First-principles data

- CsYHgF6 (space group P312, #149): r2SCAN cell volume per atom 22.4 Å3/atom
- CuH4WNS4 (space group I-4, #82): r2SCAN+D3(BJ) lowest zone-center optical phonon frequency (negative if imaginary) -187.2 cm⁻¹
- PbHgSn2Se4 (space group Pmmm, #47): LDA formation energy -0.38 eV atom⁻¹
- TaNiP (space group P63/mmc, #194): PBEsol cell volume per atom 13.1 Å3/atom
- AgFe2IO6 (space group R3, #146): SevenNet-0 (machine-learned potential) elastic stiffness constant C44 12.96 GPa, Hill-averaged Poisson ratio 0.351, aggregate compressional wave velocity V_P 4.262 km s⁻¹, polycrystalline transverse sound velocity 2.040 km s⁻¹, Θ_D (elastic) 293.2 K
- Cs2SiCl5Br (space group I4mm, #107): PET-OMat-S+D3(BJ) (machine-learned potential) elastic stiffness constant C44 7.66 GPa, Hill-averaged Poisson ratio 0.289, aggregate compressional wave velocity V_P 2.491 km s⁻¹, polycrystalline transverse sound velocity 1.357 km s⁻¹, Θ_D (elastic) 144.4 K
- HfRhPtSi (space group I-4m2, #119): optB86b-vdW cell volume per atom 15.4 Å3/atom
- Pb2Fe2OS2F2 (space group I4/mmm, #139), (001) biaxial strain, ε = -1%: PET-OMat-S (machine-learned potential) cell volume per atom 17.1 Å3/atom
- MgHg3ZnTe5 (space group R3m), -1.2% uniaxial strain along [11-20]: HISS calculated band-gap energy 0.83 eV
- MgCa2S3 (space group Immm): r2SCAN+SOC (remark: doubtful) CBM effective mass 0.44 mₑ
- ordered BiSbS1.5Se1.5 (space group R3m, #160): r2SCAN+D3(BJ) lowest zone-center optical phonon frequency (negative if imaginary) 16.31 cm⁻¹
- Sr2CuSn3 (space group Cm, #8): PBEsol intrinsic resistivity at 300 K 96.7 μΩ-cm
- Sc6Sn2O (space group Fm-3m, #225): PET-OMAD-S (machine-learned potential) aggregate compressional wave velocity V_P 5.260 km s⁻¹, polycrystalline transverse sound velocity 2.920 km s⁻¹, Θ_D (elastic) 361.8 K
- ordered Sn0.25Ge0.75O (space group P1, #1): LDA cell volume per atom 15.4 Å3/atom
- ordered Hf0.5Zr0.5STe (space group P-3m1, #164), +1.5% biaxial strain in (0001), no Poisson relaxation: r2SCAN electronic DOS in a window of about ±0.2 eV centered on the Fermi energy 0.271 states/eV per atom
- YbCu2Si2 (space group I4/mmm, #139): MACE-MPA-0 (machine-learned potential) lowest zone-center optical phonon frequency (negative if imaginary) 101.8 cm⁻¹